{"formula": "Ga2SnSiS6", "sg": "P1", "xc": "DFT-r2SCAN", "electronic dielectric constant": 5.82}
{"formula": "Th2Si(P2O7)3", "sg": "P21/m", "xc": "DFT-r2SCAN", "electronic dielectric constant": 2.61, "minimum optical phonon frequency at q = 0 [1/cm]": 39, "frequency of the highest optical mode at the Γ point (LO–TO splitting included) [1/cm]": 1283}
{"formula": "CsCaTaO4", "sg": "P4/nmm", "xc": "DFT-r2SCAN", "electronic dielectric constant": 3.89, "minimum optical phonon frequency at q = 0 [1/cm]": -77, "frequency of the highest optical mode at the Γ point (LO–TO splitting included) [1/cm]": 780}
{"formula": "NaAgSe", "sg": "P4/nmm", "xc": "DFT-r2SCAN", "electronic dielectric constant": 6.92, "minimum optical phonon frequency at q = 0 [1/cm]": 51, "frequency of the highest optical mode at the Γ point (LO–TO splitting included) [1/cm]": 204, "average frequency of the IR-active modes [1/cm]": 63}
{"formula": "Li2MoO4", "sg": "I-4", "xc": "DFT-r2SCAN", "electronic dielectric constant": 2.79, "minimum optical phonon frequency at q = 0 [1/cm]": 196, "frequency of the highest optical mode at the Γ point (LO–TO splitting included) [1/cm]": 924}
{"formula": "LiSrP", "sg": "Pnma", "xc": "DFT-r2SCAN", "electronic dielectric constant": 7.09}
{"formula": "NaBiS2 (sodium bismuth disulfide)", "sg": "R-3m", "xc": "DFT-r2SCAN", "electronic dielectric constant": 7.62, "minimum optical phonon frequency at q = 0 [1/cm]": 78, "frequency of the highest optical mode at the Γ point (LO–TO splitting included) [1/cm]": 276, "average frequency of the IR-active modes [1/cm]": 86}
{"formula": "RhNbO4", "sg": "I41md", "xc": "DFT-r2SCAN", "electronic dielectric constant": 8.65}
{"formula": "LiAgTe", "sg": "P4/nmm", "xc": "DFT-r2SCAN", "electronic dielectric constant": 8.64}
{"formula": "LiCdInS2", "sg": "R3m", "xc": "DFT-PBEsol", "electronic dielectric constant": 7.26, "minimum optical phonon frequency at q = 0 [1/cm]": 44, "frequency of the highest optical mode at the Γ point (LO–TO splitting included) [1/cm]": 338, "frequency of Li vibrating in phase with its periodic images [1/cm]": 235}
{"formula": "Cs2Na3(CN2)2(N3)", "sg": "Fmmm", "xc": "DFT-r2SCAN", "electronic dielectric constant": 2.59, "lowest optic-mode frequency ω_opt,min [1/cm]": -96, "frequency of the highest optical mode at the Γ point (LO–TO splitting included) [1/cm]": 2188}
{"formula": "Ba2Cu2HfSe5", "sg": "C2/m", "xc": "DFT-r2SCAN", "electronic dielectric constant": 8.59}
{"formula": "cubic perovskite sodium magnesium trifluoride", "xc": "DFT-HSE06", "electronic dielectric constant": 1.83, "minimum optical phonon frequency at q = 0 [1/cm]": -58, "frequency of the highest optical mode at the Γ point (LO–TO splitting included) [1/cm]": 627}
{"formula": "CsLi2Cl3", "sg": "Imm2", "xc": "DFT-r2SCAN", "electronic dielectric constant": 2.53, "minimum optical phonon frequency at q = 0 [1/cm]": 56, "frequency of the highest optical mode at the Γ point (LO–TO splitting included) [1/cm]": 430, "average frequency of the IR-active modes [1/cm]": 88}
{"formula": "B1 calcia", "measured": "electronic permittivity = 3.27", "xc": "DFT-r2SCAN", "electronic dielectric constant": 3.52, "lowest optic-mode frequency ω_opt,min [1/cm]": 284, "frequency of the highest optical mode at the Γ point (LO–TO splitting included) [1/cm]": 566, "Pekar factor 1/ε∞ − 1/ε_0": 0.213}
{"formula": "CoSiP3", "sg": "P21", "xc": "DFT-r2SCAN", "electronic dielectric constant": 21.05, "lowest optic-mode frequency ω_opt,min [1/cm]": 192, "frequency of the highest optical mode at the Γ point (LO–TO splitting included) [1/cm]": 533, "maximum principal refractive index n_max": 4.70, "⟨Z*⟩(Co) [e]": -3.26}
{"formula": "Li4H3F", "sg": "P3m1", "xc": "DFT-r2SCAN", "electronic dielectric constant": 2.65, "minimum optical phonon frequency at q = 0 [1/cm]": 142, "frequency of the highest optical mode at the Γ point (LO–TO splitting included) [1/cm]": 1164, "average frequency of the IR-active modes [1/cm]": 486}
{"formula": "LiCd2BrCl4", "sg": "R3m", "xc": "DFT-r2SCAN", "electronic dielectric constant": 3.15}
{"formula": "KPaO3", "sg": "Pm-3m", "xc": "DFT-r2SCAN", "electronic dielectric constant": 4.11, "lowest optic-mode frequency ω_opt,min [1/cm]": 107, "frequency of the highest optical mode at the Γ point (LO–TO splitting included) [1/cm]": 726, "frequency of K vibrating in phase with its periodic images [1/cm]": 113}
{"formula": "LiCuZrS3", "sg": "Cmc21", "xc": "DFT-r2SCAN", "electronic dielectric constant": 8.10, "minimum optical phonon frequency at q = 0 [1/cm]": 49, "frequency of the highest optical mode at the Γ point (LO–TO splitting included) [1/cm]": 362, "average frequency of the IR-active modes [1/cm]": 58}
{"formula": "TlScO2", "sg": "R-3m", "xc": "DFT-HSE06", "electronic dielectric constant": 7.51, "minimum optical phonon frequency at q = 0 [1/cm]": -37, "frequency of the highest optical mode at the Γ point (LO–TO splitting included) [1/cm]": 593}
{"formula": "BiTeBr", "sg": "Pnma", "xc": "DFT-r2SCAN", "electronic dielectric constant": 9.21}
{"formula": "Cu2AuNbSe4", "sg": "P-42m", "xc": "DFT-r2SCAN", "electronic dielectric constant": 7.26, "minimum optical phonon frequency at q = 0 [1/cm]": 43, "frequency of the highest optical mode at the Γ point (LO–TO splitting included) [1/cm]": 305, "Pekar factor 1/ε∞ − 1/ε_0": 0.0071}
{"formula": "2H-cadmium diiodide", "sg": "P-3m1", "measured": "CdI2 (phase not stated): electronic permittivity = 4.6 (in the basal plane, infrared reflectivity)", "xc": "DFT-r2SCAN", "electronic dielectric constant": 4.85}
{"formula": "PdPtP4", "sg": "P21/c", "xc": "DFT-r2SCAN", "electronic dielectric constant": 22.12, "minimum optical phonon frequency at q = 0 [1/cm]": 128, "frequency of the highest optical mode at the Γ point (LO–TO splitting included) [1/cm]": 500}
{"formula": "Li3NbO4 (trilithium niobate)", "sg": "Pmn21", "xc": "DFT-PBEsol", "electronic dielectric constant": 3.26, "minimum optical phonon frequency at q = 0 [1/cm]": 112, "frequency of the highest optical mode at the Γ point (LO–TO splitting included) [1/cm]": 853}
{"formula": "Li3AlSb2", "sg": "Ibam", "xc": "DFT-r2SCAN", "electronic dielectric constant": 9.69}
{"formula": "Cs2TeSe2", "sg": "Imm2", "xc": "DFT-r2SCAN", "electronic dielectric constant": 6.04}
{"formula": "NaPa3O8", "sg": "Pm-3m", "xc": "DFT-r2SCAN", "electronic dielectric constant": 5.34}
{"formula": "Hf2ZrS6", "sg": "C2/m", "xc": "DFT-r2SCAN", "electronic dielectric constant": 7.18, "lowest optic-mode frequency ω_opt,min [1/cm]": 53, "frequency of the highest optical mode at the Γ point (LO–TO splitting included) [1/cm]": 347, "maximum principal refractive index n_max": 2.94, "max. principal BEC of Zr [e]": 6.85}
{"formula": "NaInSi2O6", "sg": "C2/c", "xc": "DFT-HSE06", "electronic dielectric constant": 2.78, "minimum optical phonon frequency at q = 0 [1/cm]": 91, "frequency of the highest optical mode at the Γ point (LO–TO splitting included) [1/cm]": 1159}
{"formula": "Rb2LiAlF6", "sg": "P4/mmm", "xc": "DFT-r2SCAN", "electronic dielectric constant": 2.10, "minimum optical phonon frequency at q = 0 [1/cm]": -79, "frequency of the highest optical mode at the Γ point (LO–TO splitting included) [1/cm]": 657}